Calculated properties

formula, symmetry, system, method, remark, result
ML GeS (structure type: SnS), -, "at -1% biaxial strain, uniform polarization reversal at fixed lattice", r2SCAN, not checked against measurements, barrier to polarisation reversal 655.05 meV per 4-atom cell
interstitial H in amorphous In-Ga-Zn oxide (In:Ga:Zn = 1:3:2), -, mean over sites, r2SCAN, "a learned potential made the glass; not checked against measurements; the RPA puts such levels lower in energy; some of its traps are shallow in r2SCAN, and may ionise in a larger cell", "trap depth Ec − Et (+1/-1) -0.62 eV; trap depth below EC of the (+1/-1) level, after any downhill migration hop in each charge state -0.63 eV"
Mo(CO)5(PF3)(g) dissociating to Mo(CO)5(g) and PF3(g), -, -, B2GP-PLYP-D3(BJ)//ωB97X-D3(BJ), not checked against measurements, "bond strength (BDE, 0 K) 1.78 eV"
H interstitial in 2:1:2 (In:Ga:Zn) amorphous In-Ga-Zn oxide, -, mean over samples, DD-PBE0 + transition-state theory with r2SCAN prefactors, "a learned potential made the glass; the activation energy is too high, to judge by measurements", log10 diffusion coefficient (cm²/s) of the defect with charge +1 at T = 100 °C -18.6; log10 diffusion coefficient (cm²/s) of the defect with charge +1 at T = 200 °C -14.9; log10 diffusion coefficient (cm²/s) of the defect with charge +1 at T = 300 °C -12.6; log10 diffusion coefficient (cm²/s) of the defect with charge +1 at T = 400 °C -10.9
BN(C(CH3)(NCH3))(CH3) adsorbed on the Cu(111) surface, -, -, rev-vdW-DF2, -, nearest surface Cu distance from adsorbate B 1.97 Å; nearest surface Cu distance from adsorbate N 2.04 Å; B–N bond length in the adsorbate 1.44 Å; longest nitrogen-carbon bond length in the adsorbate 1.47 Å; internal C-C bond length of the adsorbate 1.50 Å
amorphous ternary oxide containing indium and gallium in a mole ratio of 1 to 5, -, "Ga atom (neighbours O at 1.95, 1.96, 1.98 and 1.99 Å; H at 1.72 Å; nearest metal Ga at 3.00 Å; 1.72 Å from the defect) at an O vacancy holding one H (charge +1; as H on metal; the missing O was bonded to 3 Ga; nearest metals Ga at 1.9 Å, Ga at 2.1 Å, Ga at 2.3 Å, In at 3.0 Å and Ga at 3.4 Å)", r2SCAN ΔSCF, "not checked against measurements; a learned potential made the glass; without the cell's charged background, about 0.2 eV higher per unit of positive charge", "Ga 2p chemical shift in binding energy, referenced to the average of all Ga sites in the defect-free film 0.48 eV"
low quartz (SiO2), -, "Au dopant on a Si site (AuSi), charge +1, spin 1, about C1 symmetry, nucleus: O with 2 Si at 1.59 to 1.63 Å, 4.06 Å from the atom with the most spin", r2SCAN on HSE06 geometries, in a test radical the isotropic part was over 25% off the all-electron value, ¹⁷O isotropic hyperfine coupling constant -3.58 MHz; ¹⁷O anisotropic hfi parameter (A∥ − a)/2 -5.80 MHz
amorphous In-Ga-Zn oxide (In:Ga:Zn = 2:1:3), -, "O atom (bonded to 1 In and 3 Zn; 3.58 Å from the defect) at an O vacancy holding one H (charge +1; as H on metal; the missing O was bonded to 2 In, 1 Ga and 1 Zn; nearest metals In at 2.1 Å, In at 2.3 Å, Ga at 2.3 Å, Zn at 3.0 Å and Zn at 3.4 Å)", HSE06 on r2SCAN geometries, such values missed their lab check; a learned potential made the glass, electric quadrupole coupling constant C_Q of the O-17 nucleus -1.88 MHz
In2O3 in the amorphous phase, -, "O atom (bonded to 4 In at 2.11 to 2.59 Å) (the lower in coupling of 2 such), defect-free, quenched sample 4", r2SCAN, such values missed their lab check; a learned potential made the glass, electric quadrupole coupling constant C_Q of the O-17 nucleus -3.05 MHz; quadrupolar asymmetry parameter ηQ 0.38
gas-phase dissociative electron attachment e⁻ + GeCp2 → GeCp⁻ (rearranged) + Cp, -, -, B2GP-PLYP-D3(BJ)//ωB97X-D3(BJ), not checked against measurements, minimum energy thermochemically required for the reaction at 0 K 2.28 eV
clean GaN(0001)-2×2 with Ga adatoms, -, "reaction H2O(g) → OH* + H* (dissociative adsorption; OH goes to the Ga rest atom and H to the Ga adatom) at an adatom and the nearest rest atom (bare Ga and bare Ga), 1.05 nm² cell", HSE06-D3(BJ)//r2SCAN+rVV10, r2SCAN+rVV10 missed its lab check on barriers, "Ea (relative to the adsorbed state) 0.73 eV; TS energy vs. separated reactants -0.59 eV; Ea,rev 1.05 eV"
"TiSi2(001) (Strukturbericht C54, clean surface)", -, "surface Ti atom (bonded to 8 Si, and to 5 C of the adsorbate; 0.5 Å above the adsorbate-free surface's top heavy atom) beside reacted Pt(MeCp)Me3 (split into C3H9Pt (on Si and Ti) and C6H7 (on Ti)), coverage 0.64 per nm²", r2SCAN on r2SCAN+rVV10 geometries, "the thin slab distorts; the surface is metastable, as it has a lower form; other products may be lower", "ground-state Bader charge of Ti 1.37 e; QTAIM charge of Ti in the presence of the core hole, including the hole's charge 0.98 e"
CH3N(CH)CH2* + O* → CH3N(CH)CH* + OH* on Mo(110), -, -, r2SCAN+rVV10//rev-vdW-DF2, not checked against measurements, energy of reaction with all species adsorbed separately 0.76 eV
amorphous In-Ga-Zn oxide (In:Ga:Zn = 2:1:1), -, "O atom (neighbours Ga at 1.92 Å (which has 4 O), In at 2.11 Å (5 O), In at 2.25 Å (6 O), In at 2.45 Å (5 O)), defect-free, quenched sample 3, 1 eV broadening, energy scale calibrated to ZnO's measured peak", LAK with a full core hole on r2SCAN geometries, such values missed their lab check; a learned potential made the glass, O K-edge absorption onset at a cross section of 0.25 Mb 532.04 eV; O K-edge XAS centroid (528–548 eV) 538.25 eV; energy of the 1st of 4 peaks in the oxygen K-edge X-ray absorption spectrum 534.1 eV; O K-edge XAS peak position (peak 2 of 4) 537.1 eV; O K-edge absorption peak energy (3rd of 4 peaks) 539.3 eV; O K-edge NEXAFS peak position (4th of 4) 541.8 eV
CH3F on Si-terminated NbSi2(10-12), -, -, detailed balance with unit sticking on optB88-vdW//rev-vdW-DF2, the same calculation in rev-vdW-DF2 missed its lab check on binding energies, log10 of the desorption rate constant in s⁻¹ at 200 °C 12.5; log10 of the desorption rate constant in s⁻¹ at 300 °C 12.8; log10 of the desorption rate constant in s⁻¹ at 400 °C 12.9
hexagonal WC, "P-6m2, No. 187", r2SCAN structure, r2SCAN + Boltzmann transport with a constant mean free path, not checked against measurements, "transverse Lorentz-force magnetoresistance Δρ/ρ (mean over three axes, B × MFP = 100 T nm) 0.54 %; transverse Lorentz-force magnetoresistance Δρ/ρ (mean over three axes, B × MFP = 1000 T nm) 39 %; orbital Δρ/ρ (B ∥ I, three-axis average, Bℓ = 100 T nm) 0.025 %; orbital Δρ/ρ (B ∥ I, three-axis average, Bℓ = 1000 T nm) 0.83 %"
half-slipped configuration for 1/6[11-2] slip on (111) in a random fcc Cu0.917Pd0.083 alloy, -, without segregation, r2SCAN, rough, normal expansion of the fault 0.06 Å
gaseous ZrCl3(NHtBu), -, name: (tert-butylamido)trichlorozirconium, r2SCAN-D4//ωB97X-D3(BJ), not checked against measurements, ionisation energy (vertical) 9.04 eV; first adiabatic ionization energy 8.52 eV; electron affinity at the fixed neutral geometry 0.49 eV; EA_adiab 0.94 eV; vertical detachment energy of the anion 1.42 eV
Co, Fm-3m, "free-standing 1.21 nm thick (100) film, 7 atomic layers, 300 K, current along [001]", PBEsol, not checked against measurements, Sharvin conductance per unit width 22.8 G₀/nm; Sharvin conductance per unit area 1.46 ×10¹⁵ S/m²; conductance per unit cross section relative to bulk in the ballistic limit 0.837; conductivity relative to bulk at the same constant relaxation time 0.849; majority-spin ballistic conductance fraction G_maj/(G_maj + G_min) 35 %
single gas-phase pair of neutral Ca and Mn atoms, -, "lowest electronic state found, spin-unrestricted", scalar-relativistic r2SCAN, -, expectation value of S² at a separation of 1.1 Å 0.75; expectation value of S² at a separation of 1.2 Å 0.75; expectation value of S² at a separation of 1.3 Å 0.76; expectation value of S² at a separation of 1.4 Å 0.76; expectation value of S² at a separation of 1.5 Å 3.81; expectation value of S² at a separation of 1.6 Å 3.86
clean amorphous HfO2 surface, -, "etch step *Hf + *OH + HCl(g) → *Hf-Cl + H2O(g) (HCl turning OH into H2O; once the site has reacted with 1 HCl), 1.19 nm² cell", r2SCAN+rVV10, one patch of a glass that a learned potential made, new Hf–Cl bond length in the product 2.59 Å
Cl-for-O substitution in amorphous Ga-Zn oxide with 2 Ga to every 1 Zn, -, "at an O site originally bonded to Ga at 1.85 Å, Ga at 2.03 Å, Zn at 2.12 Å, Zn at 2.15 Å, Fermi level at the conduction band minimum, against ½Cl2 and ½O2", HISS, a learned potential made the glass; not checked against measurements; one site in one model, "defect formation energy, q = +1 2.49 eV; defect formation energy, q = -1 2.52 eV"
(0001) surface of AlN with three quarters of the outermost aluminum atoms bonded to OH and the remainder to H2O, -, "band of the rock of OH2 bonded to Al (3 modes per cell), 1.0 nm² cell", PBEsol, the slab has an unscreened polarization field, intensity-weighted band center in the harmonic approximation 1183 cm-1
gas-phase ion-pair formation e⁻ + NEtMe → NEt⁺ (rearranged) + CH3⁻ + e⁻, -, parent molecule: ethylmethylaminyl radical, CCSD(T)//ωB97X-D3(BJ), not checked against measurements, minimum energy thermochemically required for the reaction at 0 K 9.98 eV
In-Sb bond oxidation in an aqueous medium with H2O2 as the oxidizing agent (InSb represented by an InCl2(H2O)-SbH2 cluster), -, "3 further explicit waters, etchant at 1 mol/L, multistep oxidation", ωB97M-V/SMD//B3LYP-D4, "this method missed its lab check; in ωB97M-V/SMD it lies below a neighboring minimum, so is no barrier from that side; the vibrations don't confirm a saddle; includes the metal's uptake of water; the metal may hold too few waters", ΔG‡ for In-Sb bond cleavage via TS3 measured from the separated reactants at 25 °C -246.1 kJ/mol
tantalum nitride Ta2N, "P-3m1, No. 164", "random vacancies on the N sublattice, 6.1 per 100 lattice sites, or 18% of the N sites", PBEsol, "a cell changed shape, which a film might not allow", DOS at EF 0.48 states/(eV atom)
amorphous Ta2O5 with 4.7×10¹⁴ OH/cm², -, "acetylacetone (enol) adsorbed, 1.27 nm² cell", ωB97M-V//r2SCAN+rVV10, not checked against measurements; one patch of a glass that a learned potential made; the slab has a lower form, molecular adsorption energy (negative if bound) -1.44 eV
"aqueous conversion of [MoO2(C9H6NO)(OH)(H2O)] (distorted octahedral, singlet, ligand bound by 1 phenolic O and 1 ring N) to [MoO3(C9H7NO)] (tetrahedral, singlet, ligand bound by 1 phenolic O, protonated at ring N)", -, "balanced by liquid water; ligand, in any protonation state: 8-hydroxyquinolinate", r2SCAN-D4/SMD//B3LYP-D4 with no outer waters, not checked against measurements, standard Gibbs free energy change at 25 °C 19.2 kJ/mol
c-BN, -, "O dopant on a N site (ON), with the pure elements as reservoirs", rev-vdW-DF2 with HSE06 band edges, not checked against measurements, midgap formation energy -0.12 eV; favored charge state for the Fermi level at the gap center 1 e
diffusion of the Co vacancy in bulk B20 CoSi, -, -, RPBE, the same calculation in r2SCAN missed its lab check; the saddle's electronic state is unsure, E_mig 3.02 eV
dissociation of SiHN(C(CH3)(NCH(CH3)2))(CH(CH3)2)* into iPr-amd* and SiH* on Si-terminated CoSi2(111), -, "iPr-amd: N,N'-diisopropylacetamidinate", rev-vdW-DF2, -, "breaking N-Si bond distance at the TS 2.59 Å; transition-state imaginary-mode wavenumber with immobile slab atoms, sign dropped 70 cm-1; total net Bader charge of the adsorbed species in the TS geometry -0.36 e; ZPVE correction to the forward barrier height -0.06 eV"
the gas-phase dissociation TiCl2Br2 → TiCl2Br + Br, -, -, ωB97M-V//ωB97X-D3(BJ), "not checked against measurements; unsure, as CCSD(T) disagrees", "bond strength (BDE, 0 K) 2.84 eV"